First-principles data

When Hf1 Se6 Zr2 (P-3m1) is calculated with r2SCAN+rVV10 (remark: without LO-TO splitting), the top zone-centre optical mode is 267 1/cm.